DFT results

We ran r2SCAN on Mg2Ru5AlB2 (space group P4/mbm) and found that its μ0M is 0.27 T and its spin polarization at EF is -31 %.
When monoclinic Eu3Pd2P4 (space group C2/m, #12) is calculated with r2SCAN, the μ0M is 1.29 T and the spin polarization at EF is 83 %.
We ran r2SCAN on cubic V2RuGa (space group F-43m, #216) and found that its μ0M is 0.58 T and its spin polarization at EF is -27 %.
When monoclinic EuHfF7 (space group P2_1, #4) is calculated with r2SCAN, the μ0M is 0.49 T.
When Ti5Ga4 (space group P63/mcm) is calculated with r2SCAN, the μ0M is 0.20 T and the spin polarization at EF is 0.0 %.
When orthorhombic Mo5Mn (space group Cmmm, #65) is calculated with r2SCAN, the μ0M is 0.29 T and the spin polarization at EF is 14 %.
When 2H-AgNiO2 (space group P6_3/mmc, #194) is calculated with r²SCAN+U, the μ0M is 0.25 T and the spin polarization at EF is 100 %.
We ran r2SCAN on hexagonal Ni3RuIr3 (space group P6_3/m, #176) and found that its μ0M is 0.28 T and its spin polarization at EF is -22 %.
We ran r2SCAN on monoclinic La4InSi (space group P2_1/m, #11) and found that its μ0M is 0.026 T and its spin polarization at EF is 12 %.
We ran r²SCAN+U on monoclinic Cs4UGe8O20 (space group P2_1/c, #14) and found that its μ0M is 0.041 T.
We ran r²SCAN+U on tetragonal NiCoCrO4 (space group P4_1, #76) and found that its μ0M is 0.17 T.
When monoclinic Rb3AmO4 (space group P2/c, #13) is calculated with r2SCAN, the μ0M is 0.29 T.
We ran r²SCAN+U+rVV10 on Cs2YMn3Cl12 (space group R-3m) and found that its μ0M is 0.30 T and its spin polarization at EF is 100 %.
We ran r2SCAN on monoclinic KPuGeO5 (space group C2/c, #15) and found that its μ0M is 0.28 T.
When rhombohedral Cr(OH)3 (space group R-3, #148) is calculated with r²SCAN+U, the μ0M is 0.67 T.
When cubic Fr2LiGdI6 (space group Fm-3m, #225) is calculated with r²SCAN+rVV10, the μ0M is 0.19 T.
When monoclinic Rb2InPuCl6 (space group P2_1/c, #14) is calculated with r²SCAN+rVV10, the μ0M is 0.18 T.
We ran r²SCAN+U on NaCrPuO6 (space group C2/c) and found that its μ0M is 0.26 T.
When Ba6Pd2P (space group Pnnm) is calculated with r2SCAN, the μ0M is 0.023 T and the spin polarization at EF is 7 %.
When tetragonal K2NaMnF6 (space group I4/mmm, #139) is calculated with r²SCAN+U, the μ0M is 0.33 T.
We ran r2SCAN on trigonal Zr6C2N (space group P-31m, #162) and found that its μ0M is 0.11 T and its spin polarization at EF is 36 %.
We ran r2SCAN on hexagonal BaVS3 (space group P63/mmc) and found that its μ0M is 0.10 T and its spin polarization at EF is 97 %.
We ran r2SCAN on Ni3Rh (space group I4/mmm) and found that its μ0M is 0.84 T and its spin polarization at EF is -67 %.
When triclinic Mn8PoO16 (space group P-1, #2) is calculated with r²SCAN+U, the μ0M is 1.09 T and the spin polarization at EF is 100 %.